First-principles data

Within HISS, a N substitutional on O in monoclinic gallium oxide (on the O site with 3 Ga neighbours at a mean 1.91 Å, net spin 0 μB at charge +3 and 1 μB at charge +2, in a metastable form at charge +3) (remark: one charge is never the lowest (negative U); a lower electronic state was found; the host also self-traps holes; such barriers missed their lab check, and real ones can be far lower) is found to have a classical hole capture barrier at charge +2 from the configuration coordinate diagram of 0.03 eV and a Marcus barrier for hole capture in charge state +2 of 0.03 eV.
Within HSE06, Pt on a lattice site in diamond cubic silicon (net spin 0 μB at charge +2 and 1 μB at charge +1) (remark: from an extrapolated curve; such barriers missed their lab check, and real ones can be far lower) is found to have a ΔE$_{b}$ for electron capture, q = +2 (classical, from potential energy curves along the configuration coordinate) of 1.81 eV.